Ba₂CaPd₃Bi₄ (P-4m2) / r²SCAN+rVV10 / Im ε_inter at ħω = 3 eV: 12 / Im ε_inter at ħω = 5 eV: 6.9
Rh₅InAl₄ (P4/mmm) / r2SCAN / Im ε_inter at ħω = 0.5 eV: 22 / Im ε_inter at ħω = 0.75 eV: 25 / Im ε_inter at ħω = 1 eV: 28 / Im ε_inter at ħω = 1.25 eV: 26 / Im ε_inter at ħω = 1.5 eV: 22 / Im ε_inter at ħω = 2 eV: 15
PrZn₃ (Pnma) / r2SCAN / Im ε_inter at ħω = 0.5 eV: 55 / Im ε_inter at ħω = 0.75 eV: 49 / Im ε_inter at ħω = 1 eV: 44 / Im ε_inter at ħω = 1.25 eV: 31 / Im ε_inter at ħω = 1.5 eV: 24 / Im ε_inter at ħω = 2 eV: 23
InSn₂Te₃ (Immm) / r²SCAN+rVV10 / Im ε_inter at ħω = 0.5 eV: 34 / Im ε_inter at ħω = 0.75 eV: 52 / Im ε_inter at ħω = 1 eV: 15 / Im ε_inter at ħω = 1.25 eV: 20 / Im ε_inter at ħω = 1.5 eV: 39 / Im ε_inter at ħω = 2 eV: 43
ZrAg₅ (C2/m) / r2SCAN / Im ε_inter at ħω = 0.5 eV: 61 / Im ε_inter at ħω = 0.75 eV: 49 / Im ε_inter at ħω = 1 eV: 37 / Im ε_inter at ħω = 1.25 eV: 28 / Im ε_inter at ħω = 1.5 eV: 23 / Im ε_inter at ħω = 2 eV: 16
Au₇In₂Bi (Cmmm) / r2SCAN / Im ε_inter at ħω = 0.5 eV: 92 / Im ε_inter at ħω = 0.75 eV: 72 / Im ε_inter at ħω = 1 eV: 56 / Im ε_inter at ħω = 1.25 eV: 44 / Im ε_inter at ħω = 1.5 eV: 29 / Im ε_inter at ħω = 2 eV: 18
Mo₆GaAl (Pm-3) / r2SCAN / Im ε_inter at ħω = 3 eV: 26 / Im ε_inter at ħω = 5 eV: 12
Fe₄Rh (I4/m) / r2SCAN / Im ε_inter at ħω = 3 eV: 17 / Im ε_inter at ħω = 5 eV: 6.6